amorphous oxide with a metal composition of In:Ga:Zn = 1:2:1, Ga atom (bonded to 4 O; 3.61 Å from the defect) at an O vacancy (charge +2; the missing O was bonded to 2 In and 1 Ga; nearest metals Ga at 2.0 Å, In at 2.0 Å, In at 2.9 Å, In at 3.4 Å and Ga at 3.5 Å) | HSE06 on r2SCAN geometries (remark: such values missed their lab check; a learned potential made the glass; includes a lasting rearrangement of the glass) | C_Q (e²qQ/h) of ⁷¹Ga 17.5 MHz
α-cristobalite SiO2(101) with 4.9 single silanols per nm², band of the bend of OH bonded to Si (mixed with the Si-O stretch of OH bonded to Si; the lower in wavenumber of 2 such; one mode per cell) at the reacting site before the step O-H* + HfCl4 → O-HfCl3* + HCl, 1.6 nm² cell | r2SCAN+rVV10 | contrib. of named motion to band 71 %
gaseous Ta(NtBu)(NEt2)3, name: (tert-butylimido)tris(diethylamido)tantalum (TBTDET) | binary-encounter-Bethe (BEB) theory on Hartree-Fock orbitals with an ωB97M-V threshold (remark: not checked against measurements; Hartree-Fock's electronic state may differ from DFT's) | total electron impact ionisation cross-section at 8 eV 0.151 Å² | total electron impact ionisation cross-section at 10 eV 0.850 Å² | total electron impact ionisation cross-section at 12 eV 2.29 Å² | total electron impact ionisation cross-section at 15 eV 6.55 Å² | total electron impact ionisation cross-section at 20 eV 18.3 Å² | total electron impact ionisation cross-section at 30 eV 36.3 Å²
bixbyite In₂O₃, N(O)–N(O) center, charge +1, spin 1/2, about C2 symmetry, nucleus: In with 5 O at 2.11 to 2.24 Å and 1 N at 2.30 Å, 2.3 Å from the atom with the most spin, mean of 2 alike | DFT-HSE06 (remark: rough, as it's sensitive to the k-mesh; the isotropic part lacks core polarization) | ¹¹⁵In isotropic hyperfine constant -41.5 MHz | ¹¹⁵In anisotropic HF coupling A_aniso (A∥ = A_iso + 2A_aniso) 4.66 MHz
the reaction Al(CH2CHCH2)* → Al* + CH2CHCH2* on Al/Ir-terminated IrAl(110) | rev-vdW-DF2 (remark: this method missed its lab check) | transition-state energy relative to the adsorbed reactant 0.68 eV
a-HfO₂ with an OH site density of 6.7 sites/nm², tricarbonyl(trimethylenemethane)ruthenium adsorbed on a full inhibitor layer of trimethoxy(propyl)silane (bound by Si(nPr)(OMe)3 + H* → SiC5H13O2* + CH4O; 2.5 per nm²), less one molecule per cell,, surface cell area 1.19 nm² | rev-vdW-DF2//r2SCAN+rVV10 (remark: not checked against measurements; one patch of a glass that a learned potential made) | molecular ΔE_ads (negative for binding) -0.61 eV
CrB-type ScSi in Cmcm | DFT-HSE06 (remark: not checked against measurements) | areal ballistic conductance for transport normal to the (111) plane 0.613 ×10¹⁵ S/m² | orientation-averaged ballistic conductance per unit area 0.506 ×10¹⁵ S/m²
gas-phase DEA channel CF₃OCHF₂ + e⁻ → CF₃O + CHF₂⁻, parent molecule: difluoromethyl trifluoromethyl ether | PBE0-D3(BJ)//ωB97X-D3(BJ) (remark: not checked against measurements) | thermochemical threshold at 0 K 3.83 eV